| crystal | system | method | remark | core-level Si 2p binding-energy shift (relative to the same atom without the defect) [eV] |
|---|---|---|---|---|
| SiO2-on-silicon system with (110) substrate orientation | Si atom (bonded to 3 O at 1.62 to 1.64 Å and 1 Si at 2.41 Å; 1.2 Å from the defect's centre; 2.6 Å into the amorphous SiO2 from the interface) at an O vacancy (charge 0; 3.4 Å into the amorphous SiO2 from the interface) in a stack | HSE06 ΔSCF | atoms' shifts narrowly missed their lab check; one small model of the interface; the frozen core made Si's shifts 12% too large in test molecules | -0.53 |